DFT results

non-crystalline Ga-Zn oxide of metal composition Ga:Zn = 1:5, Zn atom (neighbours O at 1.83, 1.91 and 2.09 Å; nearest metal Ga at 2.79 Å; 1.91 Å from the defect) at an O vacancy (charge +1; the missing O was bonded to 1 Ga and 3 Zn; nearest metals Ga at 1.7 Å, Zn at 1.9 Å, Zn at 2.5 Å, Zn at 2.7 Å and Ga at 3.2 Å)
functional: HSE06 on r2SCAN geometries
remark: not checked against measurements; a learned potential made the glass; the isotropic part lacks core polarization; this form is never the stable one in HSE06
isotropic HFCC of ⁶⁷Zn: 32.9 MHz
zinc-67 principal hyperfine parameter A of smallest magnitude: 23.7 MHz
⁶⁷Zn hyperfine tensor eigenvalue of second-largest magnitude: 29.7 MHz
⁶⁷Zn HFC tensor principal value of greatest magnitude: 45.3 MHz

amorphous InGaZnO4 of low density (5.24 g/cm³), Zn atom (neighbours O at 1.95, 1.95, 2.01 and 2.01 Å; nearest metal Zn at 2.96 Å; 4.18 Å from the defect) at interstitial H (charge 0; as H on metal; nearest metals Zn at 1.8 Å, Ga at 3.1 Å, Zn at 3.2 Å, In at 3.2 Å and In at 3.3 Å)
functional: LAK on r2SCAN geometries
remark: a learned potential made the glass; the isotropic part lacks core polarization; this form is never the stable one in HSE06
isotropic HFCC of ⁶⁷Zn: 2.4 MHz
zinc-67 principal hyperfine parameter A of smallest magnitude: 0.3 MHz
⁶⁷Zn hyperfine tensor eigenvalue of second-largest magnitude: 0.5 MHz
⁶⁷Zn HFC tensor principal value of greatest magnitude: 6.4 MHz